F2 adsorbed on GaN(0001), with OH on three in four of the top Ga atoms and H2O on the rest (coverage 0.95 per nm², intact) was studied in rev-vdW-DF2//r2SCAN+rVV10 (remark: not checked against measurements; the slab has an unscreened polarization field; the surface is metastable, as it has a lower form; at best metastable, as a reacted form is lower in r2SCAN+rVV10), where its ΔE_ads (negative means binding) equals -0.40 eV.
Co(CO)4 on N(CH3)2-covered, Si-terminated CoSi2(111) (N(CH3)2 coverage 2.7 nm⁻²) (1.12 nm² cell) was studied in rev-vdW-DF2 (remark: this method missed its lab check on clean surfaces), where its binding energy to the surface (negative if bound) equals -1.98 eV and its ΔE_ads relative to the clean surface (positive = weaker adsorption) equals -0.09 eV.
AlCl(ads) on RuAl(110) with Al/Ru termination was studied in optB88-vdW//rev-vdW-DF2 (remark: the same calculation in rev-vdW-DF2 missed its lab check), where its binding energy to the surface (negative if bound) equals -2.95 eV and its formation energy E_f with respect to solid aluminum and gaseous HCl and H2 equals -2.75 eV.
Within optB88-vdW//rev-vdW-DF2, AlCl3 adsorbed on Al-terminated θ-CuAl2(001) precovered with 2.2 Me-amd per nm² (1.83 nm² cell, Me-amd: N,N'-dimethylacetamidinate) (remark: the same calculation in rev-vdW-DF2 missed its lab check on clean surfaces; the layer has a lower arrangement that the search missed) is found to have a binding energy to the surface (negative if bound) of -2.47 eV.
Within r2SCAN+rVV10, HBr on F-passivated α-Al2O3(0001) with 5.1 terminal and 5.1 bridging F per nm² (coverage 0.73 per nm², intact) (remark: not checked against measurements) is found to have a ΔE_ads (negative means binding) of -0.40 eV.
Within optB88-vdW//rev-vdW-DF2, O2 adsorbed on Ir(211) precovered with 1.8 CH2CHCH2 per nm² (1.09 nm² cell) (remark: the same calculation in rev-vdW-DF2 missed its lab check on clean surfaces) is found to have a binding energy to the surface (negative if bound) of -2.64 eV.
Within r2SCAN+rVV10, PH3 adsorbed on zinc-blende ZnS(110), with one H2S for each top Zn, a third of them split into SH and H (coverage 0.82 per nm², intact) (remark: not checked against measurements) is found to have a ΔE_ads (negative means binding) of -0.31 eV.
SiMe4 adsorbed on fluorinated rutile TiO2(110), with 5.2 terminal F and 5.2 bridging F per nm² (coverage 0.87 per nm², intact) was studied in rev-vdW-DF2//r2SCAN+rVV10 (remark: not checked against measurements; depends on the slab's thickness; the surface is metastable, as it has a lower form), where its ΔE_ads (negative means binding) equals -0.28 eV.